Formula	System	Theory	Remark	E$_{seg}$(Si) relative to a mid-film site (negative means segregation is preferred) [eV per Si]
unsupported 6-cation-layer (001) slab cleaved from ferroelectric o-ZrO$_2$ (Pca21)	polar axis c, 1×2 cell, with 2 × (OH⁻ added on the positive face and H⁺ added on the negative face), doped with 1 Si for Zr per 53 Å² cell, dopants in the outermost cation layer at the polarization's positive face	r2SCAN on r2SCAN+rVV10 geometries	the same calculation in r2SCAN+rVV10 missed its lab check	-1.037
unsupported 6-cation-layer (001) slab cleaved from ferroelectric o-HfO$_2$ (Pca21)	polar axis c, 1×2 cell, with 2 × (OH⁻ added on the positive face and H⁺ added on the negative face), doped with 1 Si for Hf per 52 Å² cell, dopants in the outermost cation layer at the polarization's negative face	PBEsol on r2SCAN+rVV10 geometries	the same calculation in r2SCAN+rVV10 missed its lab check; includes a lasting rearrangement of the host	-2.129